Computed values

compound & symmetry & theory & N(E) within ~0.4 eV of E$_F$ [states/eV per atom] \\
\hline
MoNb$_3$Hf$_2$N$_6$ & Amm2, No. 38 & DFT (PBEsol) & 0.356 \\